Computed values

CaIrP (Pnma); r2SCAN; net magnetic moment 0.00 μB per atom
ordered Na$_{0.5}$Li$_{0.5}$SrH$_{3}$ (P2$_{1}$/c); r2SCAN; net magnetic moment 0.00 μB per atom
CsCl-type ScPd; r2SCAN+rVV10; net magnetic moment 0.00 μB per atom
KBBr4 (P4/nbm); r2SCAN; net magnetic moment 0.00 μB per atom
Al$_{3}$SiCN$_{3}$ (P3m1); r2SCAN; net magnetic moment 0.00 μB per atom
Na$_{8}$(O$_{2}$)(PO$_{4}$)$_{2}$ (C2/m); r2SCAN; net magnetic moment 0.00 μB per atom
Sc3Mg2Hf2Al13 (P4/mmm); r2SCAN; net magnetic moment 0.00 μB per atom
PtSi$_{53}$ (R3m); r2SCAN; net magnetic moment 0.00 μB per atom
PbBiSbO$_{6}$ (P312); r2SCAN+rVV10; net magnetic moment 0.00 μB per atom
Tl$_{2}$TiTeO$_{6}$ (R3); r2SCAN+rVV10; net magnetic moment 0.00 μB per atom
NaBiTeO$_{6}$ (P312); r2SCAN+rVV10; net magnetic moment 0.00 μB per atom
PaIr$_{3}$B$_{2}$ (C2/m); r2SCAN; net magnetic moment 0.00 μB per atom
LuOF (R-3m); r2SCAN+rVV10; net magnetic moment 0.00 μB per atom
BeRh$_{2}$O$_{4}$ (Fd-3m); r2SCAN; net magnetic moment 0.00 μB per atom
Pb$_{3}$LaO$_{4}$I (Cmcm); HSE06+D3; net magnetic moment 0.00 μB per atom
FeRuIrP$_{2}$ (P3m1); r2SCAN; net magnetic moment 0.00 μB per atom